| formula | symmetry | system | method | remark | result |
|---|---|---|---|---|---|
| CaGe3Zn4 | No. 123 | Ga atom occupying a Ge lattice site (5-fold site), 1 in 12 | r2SCAN+SOC | - | density of states within about 0.4 eV of the Fermi level 0.170 states/eV per atom |
| Ag7AuCu2Mn | No. 8 | - | DFT-PBEsol | - | density of states within about 0.4 eV of the Fermi level 0.313 states/eV per atom; spin polarisation near the Fermi level -12.56 %; largest spin moment on one atom 4.036 μB; energy of mixing from MnAu8Cu2 and MnAg8Cu2 in the C2/m structure -13.31 meV/atom |
| Cu14GaIn | No. 123 | neutral In on the Cu site (site 1 of 5), 32-atom cell | WC | - | density of states within about 0.4 eV of the Fermi level 0.282 states/eV per atom |
| MoGeO4 | I41md | neutral Mo vacancy, 24-atom cell | DFT-PBEsol | - | density of states within about 0.4 eV of the Fermi level 0.146 states/eV per atom; spin polarisation near the Fermi level 20.64 %; net spin moment of the cell 1.514 μB; largest spin moment on one atom 0.461 μB |
| Sb2TiV5 | No. 115 | neutral vanadium vacancy (site 1 of 2), 32-atom cell | DFT (r2SCAN) | - | density of states within about 0.4 eV of the Fermi level 0.955 states/eV per atom |
| Nb7V | I4/mmm | - | hybrid DFT (HSE06) | - | density of states within about 0.4 eV of the Fermi level 1.232 states/eV per atom |
| ZrTiTe4 | P2/m | Sc substituting for Ti, 1 in 4 | r2SCAN+D3(BJ) | - | density of states within about 0.4 eV of the Fermi level 0.266 states/eV per atom |
| Hf3N4Sc | No. 221 | - | DFT-PBEsol | - | density of states within about 0.4 eV of the Fermi level 0.280 states/eV per atom |
| BaIn2Y | No. 123 | neutral Y on the In site, 32-atom cell | hybrid DFT (HSE06) | - | density of states within about 0.4 eV of the Fermi level 0.608 states/eV per atom |
| AgAu5Ga6Zn3 | No. 189 | close pair | hybrid DFT (HSE06) | - | density of states within about 0.4 eV of the Fermi level 0.314 states/eV per atom |
| HfN6NbTi4 | No. 99 | vanadium atom occupying a Hf lattice site, 1 in 4 | DFT-PBEsol | - | density of states within about 0.4 eV of the Fermi level 0.425 states/eV per atom |
| IrN2SnSr5 | No. 123 | - | BLYP | not the ground state | density of states within about 0.4 eV of the Fermi level 0.603 states/eV per atom; spin polarisation near the Fermi level -7.17 %; largest spin moment on one atom 0.814 μB |